oxygen adsorbed on a single atomic layer of copper on iridium (111) by the mean of r2SCAN and BEEF-vdW → O adsorption energy at 1/4 ML coverage -1.93 eV, differential adsorption energy of oxygen on going from 1/4 to 1/2 monolayer -0.82 eV, layer inversion energy for the two outermost layers under adsorbed oxygen 0.17 eV per atom
H3Si-NH2 bond activation by insertion of GeH(OH) by CCSD(T) at the basis limit → binding energy of the pre-reaction complex 52.13 kJ/mol, insertion barrier ΔE‡ 49.42 kJ/mol, energy change of the reaction -68.15 kJ/mol
Sb diffusing along the O-Si(IV)-O linkage in vitreous SiO2 (model A, around site 53, Si-O-Si bridging angles 132° and 145°) by r2SCAN (VASP, on a learned potential's structure) → formation energy (reference: atom in c-Si) 1.84 eV, energy difference for the hop (final minus initial) 0.950 eV, E_mig 1.71 eV
one Si atom moving along the O-Sn-O linkage, where tin substitutes for Si⁴⁺, around site 18 at the interface between (110) silicon and SiO2 (model D, Si-O-Si angles 130° and 127°) by HSE06 → formation energy (reference: atom in c-Si) 2.06 eV, energy difference for the hop (final minus initial) 0.280 eV
a-Ti0.33Si0.67/Si interface model 2 with Al_Si in plane 2 (site 1, 4 Si in the first shell) by r2SCAN → change in volume relative to the undoped structure 2.25 Å3, residual energy after dopant removal 0.00026 eV, magnitude of the residual volume change ΔV_res after dopant removal 0.59 Å3
O2 on an Au(111)-supported Pd monolayer precovered with 1/4 ML of oxygen by BEEF-vdW (Quantum ESPRESSO, free layers: 2, k points: 12, layers: 4) → dissociation barrier of O2 0.69 eV, energy change on dissociative chemisorption of O2 -1.34 eV, WF before O2 adsorption 5.88 eV
a-Zr0.50Si0.50/Si interface model 2 with Sn_Si in plane 4 (site 1, 4 Si in the first shell) by r2SCAN (our DFT code, on VASP's structure, k points: 4, spin orbit: False) → impurity segregation energy from the bulk 0.1 eV, ΦBn shift -0.023 eV
Σ19(331) grain boundary in Cu with C at interstitial site 2 by r2SCAN (CP2K, on a learned potential's structure, mesh ang: 27.5, transmission mesh ang: 130) → resistance-area product 0.626 fΩ m²
oxygen adsorbed on a single atomic layer of aluminum on iridium (111) by the mean of r2SCAN and BEEF-vdW → differential O chemisorption energy (1/2 → 1 ML) -5.05 eV, layer inversion energy for the two outermost layers under adsorbed oxygen 1.3 eV per atom
+2%-strained Tc/Ag/Pd(111) surface (one Tc layer) with adsorbed oxygen by the mean of r2SCAN and BEEF-vdW → O adsorption energy at 1/4 ML coverage -4.26 eV, layer inversion energy for the two outermost layers under adsorbed oxygen 0.90 eV per atom
FH2Si-NH2 bond activation by insertion of AlH by r2SCAN (PySCF, basis: jun-cc-pV(Q+d)Z) → binding energy of the pre-reaction complex 73.10 kJ/mol
a-Ti0.50Si0.50/Si interface model 7 with In_Si in plane 3 (site 1, 4 Si in the first shell) by HSE06+SOC → impurity segregation energy from the bulk -0.95 eV, ΦBn shift 0.403 eV